Relaxed structures from a DFT study of these cases:
- Co in place of one Ru atom in the top plane of the Ru(10-10) surface
- Co in place of one Ru atom 0.7 Å below the Ru(10-10) surface
- Co in place of one Ru atom 3.0 Å below the Ru(10-10) surface
- Co in place of one Ru atom 4.6 Å below the Ru(10-10) surface

They can include metastable forms, forms that only their symmetry keeps from distorting, and reference structures, such as a clean host or a free molecule. Many lattices were held, and may come from another functional. Learned potentials proposed many of the starting structures, and made any amorphous part.

A slab (1 Co and 59 Ru atoms, net moment 1.2 μB), relaxed in rev-vdW-DF2 with the first 18 atoms held:
60
Lattice="8.127 0 0 0 8.5463 0 0 0 23.7" pbc="T T F"
Ru 1.355 1.068 5.5
Ru 4.064 1.068 5.5
Ru 6.772 1.068 5.5
Ru 1.355 5.341 5.5
Ru 4.064 5.341 5.5
Ru 6.772 5.341 5.5
Ru 0 3.205 6.282
Ru 2.709 3.205 6.282
Ru 5.418 3.205 6.282
Ru 0 7.478 6.282
Ru 2.709 7.478 6.282
Ru 5.418 7.478 6.282
Ru 0 1.068 7.846
Ru 2.709 1.068 7.846
Ru 5.418 1.068 7.846
Ru 0 5.341 7.846
Ru 2.709 5.341 7.846
Ru 5.418 5.341 7.846
Ru 1.354 3.205 8.596
Ru 4.063 3.205 8.595
Ru 6.773 3.205 8.595
Ru 1.354 7.478 8.594
Ru 4.061 7.478 8.594
Ru 6.775 7.478 8.594
Ru 1.354 1.066 10.181
Ru 4.062 1.071 10.179
Ru 6.773 1.071 10.179
Ru 1.354 5.344 10.181
Ru 4.062 5.339 10.179
Ru 6.773 5.339 10.179
Ru 5.418 7.478 10.943
Ru 0 3.205 10.955
Ru 2.708 3.205 10.955
Ru 5.417 3.205 10.951
Ru 2.712 7.479 10.957
Ru 8.123 7.478 10.957
Ru 2.712 1.069 12.544
Ru 5.418 1.07 12.534
Ru 8.125 1.069 12.544
Ru 2.712 5.341 12.544
Ru 5.418 5.34 12.534
Ru 8.125 5.341 12.544
Ru 1.354 3.205 13.306
Ru 4.065 3.205 13.311
Ru 6.77 3.205 13.311
Ru 1.355 7.478 13.312
Ru 4.072 7.478 13.282
Ru 6.766 7.479 13.282
Ru 1.356 1.078 14.86
Ru 4.082 1.053 14.861
Ru 6.756 1.054 14.861
Ru 1.356 5.332 14.86
Ru 4.082 5.356 14.861
Ru 6.757 5.356 14.861
Co 5.419 7.478 15.429
Ru 2.713 3.204 15.541
Ru 5.419 3.205 15.533
Ru 8.124 3.205 15.542
Ru 2.732 7.478 15.525
Ru 8.107 7.478 15.525

A slab (1 Co and 59 Ru atoms, net moment 1.9 μB), relaxed in rev-vdW-DF2 with the first 18 atoms held:
60
Lattice="8.127 0 0 0 8.5463 0 0 0 23.7" pbc="T T F"
Ru 1.355 1.068 5.5
Ru 4.064 1.068 5.5
Ru 6.772 1.068 5.5
Ru 1.355 5.341 5.5
Ru 4.064 5.341 5.5
Ru 6.772 5.341 5.5
Ru 0 3.205 6.282
Ru 2.709 3.205 6.282
Ru 5.418 3.205 6.282
Ru 0 7.478 6.282
Ru 2.709 7.478 6.282
Ru 5.418 7.478 6.282
Ru 0 1.068 7.846
Ru 2.709 1.068 7.846
Ru 5.418 1.068 7.846
Ru 0 5.341 7.846
Ru 2.709 5.341 7.846
Ru 5.418 5.341 7.846
Ru 1.354 3.206 8.593
Ru 4.064 3.204 8.598
Ru 6.772 3.204 8.598
Ru 1.354 7.477 8.593
Ru 4.064 7.479 8.598
Ru 6.772 7.479 8.598
Ru 1.354 1.068 10.173
Ru 4.06 1.068 10.188
Ru 6.775 1.068 10.188
Ru 1.354 5.341 10.179
Ru 4.063 5.341 10.184
Ru 6.772 5.341 10.184
Ru 0.002 3.206 10.949
Ru 2.706 3.206 10.949
Ru 0.002 7.477 10.949
Ru 2.706 7.477 10.949
Ru 5.418 3.206 10.952
Ru 5.418 7.477 10.952
Ru 0.002 1.068 12.534
Ru 2.705 1.068 12.533
Ru 5.417 1.068 12.543
Ru 0.005 5.341 12.545
Ru 2.704 5.341 12.546
Ru 5.418 5.342 12.546
Ru 1.354 3.188 13.317
Ru 4.064 3.209 13.302
Ru 6.771 3.209 13.302
Ru 1.354 7.494 13.317
Ru 4.063 7.474 13.302
Ru 6.771 7.474 13.302
Co 1.354 1.068 14.795
Ru 4.045 1.068 14.846
Ru 6.788 1.068 14.846
Ru 1.354 5.341 14.855
Ru 4.06 5.341 14.874
Ru 6.775 5.341 14.874
Ru 0.003 3.183 15.521
Ru 2.703 3.183 15.521
Ru 5.417 3.198 15.541
Ru 0.003 7.499 15.521
Ru 2.703 7.499 15.522
Ru 5.417 7.484 15.541

A slab (1 Co and 59 Ru atoms), relaxed in rev-vdW-DF2 with the first 18 atoms held:
60
Lattice="8.127 0 0 0 8.5463 0 0 0 23.7" pbc="T T F"
Ru 1.355 1.068 5.5
Ru 4.064 1.068 5.5
Ru 6.772 1.068 5.5
Ru 1.355 5.341 5.5
Ru 4.064 5.341 5.5
Ru 6.772 5.341 5.5
Ru 0 3.205 6.282
Ru 2.709 3.205 6.282
Ru 5.418 3.205 6.282
Ru 0 7.478 6.282
Ru 2.709 7.478 6.282
Ru 5.418 7.478 6.282
Ru 0 1.068 7.846
Ru 2.709 1.068 7.846
Ru 5.418 1.068 7.846
Ru 0 5.341 7.846
Ru 2.709 5.341 7.846
Ru 5.418 5.341 7.846
Ru 1.354 3.203 8.593
Ru 4.063 3.206 8.591
Ru 6.773 3.203 8.593
Ru 1.354 7.48 8.593
Ru 4.063 7.477 8.591
Ru 6.773 7.48 8.593
Ru 1.344 1.069 10.192
Ru 4.064 1.069 10.17
Ru 6.783 1.069 10.192
Ru 1.348 5.342 10.176
Ru 4.063 5.342 10.174
Ru 6.779 5.342 10.176
Ru 2.71 3.207 10.944
Ru 5.417 3.208 10.944
Ru 2.71 7.477 10.944
Ru 5.417 7.477 10.944
Ru 0 3.197 10.964
Ru 0 7.487 10.964
Co 0.001 1.069 12.527
Ru 2.703 1.069 12.528
Ru 5.425 1.069 12.528
Ru 0.001 5.342 12.529
Ru 2.706 5.343 12.533
Ru 5.423 5.342 12.533
Ru 1.34 3.196 13.28
Ru 4.065 3.207 13.296
Ru 6.789 3.196 13.28
Ru 1.34 7.489 13.28
Ru 4.064 7.478 13.295
Ru 6.788 7.489 13.28
Ru 1.342 1.069 14.821
Ru 4.064 1.069 14.839
Ru 6.787 1.069 14.821
Ru 1.358 5.342 14.836
Ru 6.769 5.342 14.836
Ru 4.065 5.343 14.853
Ru 0.001 3.212 15.518
Ru 2.703 3.197 15.523
Ru 5.426 3.196 15.523
Ru 0.001 7.473 15.518
Ru 2.703 7.488 15.523
Ru 5.426 7.489 15.523

A slab (1 Co and 59 Ru atoms), relaxed in rev-vdW-DF2 with the first 18 atoms held:
60
Lattice="8.127 0 0 0 8.5463 0 0 0 23.7" pbc="T T F"
Ru 1.355 1.068 5.5
Ru 4.064 1.068 5.5
Ru 6.772 1.068 5.5
Ru 1.355 5.341 5.5
Ru 4.064 5.341 5.5
Ru 6.772 5.341 5.5
Ru 0 3.205 6.282
Ru 2.709 3.205 6.282
Ru 5.418 3.205 6.282
Ru 0 7.478 6.282
Ru 2.709 7.478 6.282
Ru 5.418 7.478 6.282
Ru 0 1.068 7.846
Ru 2.709 1.068 7.846
Ru 5.418 1.068 7.846
Ru 0 5.341 7.846
Ru 2.709 5.341 7.846
Ru 5.418 5.341 7.846
Ru 1.353 3.205 8.598
Ru 4.063 3.205 8.59
Ru 6.774 3.205 8.598
Ru 1.346 7.478 8.603
Ru 4.064 7.478 8.588
Ru 6.781 7.478 8.603
Ru 1.341 1.058 10.183
Ru 4.064 1.068 10.17
Ru 6.787 1.058 10.183
Ru 4.064 5.342 10.169
Ru 1.341 5.352 10.183
Ru 6.787 5.352 10.183
Ru 0 3.205 10.941
Ru 2.706 3.205 10.937
Ru 5.421 3.205 10.938
Co 0 7.478 10.931
Ru 2.704 7.478 10.94
Ru 5.424 7.478 10.941
Ru 0.001 1.06 12.505
Ru 2.711 1.073 12.528
Ru 5.418 1.073 12.529
Ru 2.711 5.337 12.528
Ru 5.418 5.337 12.529
Ru 0.001 5.35 12.505
Ru 1.347 3.205 13.29
Ru 4.064 3.205 13.294
Ru 6.781 3.205 13.291
Ru 1.348 7.478 13.266
Ru 4.065 7.478 13.29
Ru 6.782 7.478 13.267
Ru 1.353 1.068 14.839
Ru 4.065 1.073 14.843
Ru 6.776 1.067 14.841
Ru 1.353 5.342 14.84
Ru 4.065 5.338 14.843
Ru 6.775 5.343 14.841
Ru 0.002 3.205 15.525
Ru 2.707 3.205 15.529
Ru 5.423 3.205 15.529
Ru 0.002 7.478 15.513
Ru 2.697 7.479 15.505
Ru 5.433 7.478 15.506
